DFT results

- reaction Mo(PhEt)2* → Mo(cyclo[C(CHCH3)CHCHCHCHCH])(PhEt)* + H* on Mo(321) precovered with 0.6 PhEt per nm², 1.67 nm² cell, PhEt: ethylbenzene: optB88-vdW//rev-vdW-DF2 (remark: the same calculation in rev-vdW-DF2 missed its lab check on clean surfaces' barriers; any barrier to entering the layer is left out) transition-state energy relative to the gas-phase reactant -4.75 eV
- rhombohedral LaAlO3 (R-3c), Mg on Al's site next to a vacancy of Al, in its lowest form at each charge: DD-r²SCAN (remark: rough, as the host's stress is far from linear; not checked against measurements) lowest principal value of the force dipole tensor at defect charge q = -2, Fermi level at the top of the valence band (positive when it dilates the crystal) 2.9 eV, intermediate principal value of the elastic dipole tensor (positive = expansive) for charge state -2, Fermi level at the VBM 21.3 eV, most positive principal value of the elastic dipole tensor for charge state -2, Fermi level pinned at the VBM (positive for an expansive defect) 25.7 eV